Formula, Symmetry, Functional, Result
calcite-type vanadium(III) borate, -, a test of r2SCAN+U's magnetic order (no splitting calculated), mean altermagnetic splitting in HSE06 0.000 eV
Ca2PoBr2, R-3m, rev-vdW-DF2, formation energy -1.8 eV per atom
La2SnO2S3, Pnma, r²SCAN, net magnetic moment 0.0 μB per atom
Rb2ReOF4, Cmcm, r²SCAN, volume 19 Å³ per atom
BiMgLi2, F-43m, r²SCAN, volume 22 Å³ per atom
Ba(OH)2·H2O, Pmc21, r2SCAN+rVV10, volume 10 Å³ per atom
SnTi3N, Pm-3m, GGA-PBE, largest atomic moment 0.37 μB; magnetisation 0.29 T; size of the spin polarisation at Fermi level 46 %; lead of parallel spins over the best other order 9 meV per magnetic atom
bismuth oxyselenide, Pnma, HSE, calculated band gap 2.1 eV
CdNiTi4, P4/mmm, r²SCAN, bulk modulus 119 GPa
BeNi2P, Fm-3m, r²SCAN, volume 10 Å³ per atom
InMgEu2, Fm-3m, r²SCAN, net magnetic moment 0.0 μB per atom
HfCuTlTe3, P21/m, r2SCAN+rVV10, calculated band gap 0.4 eV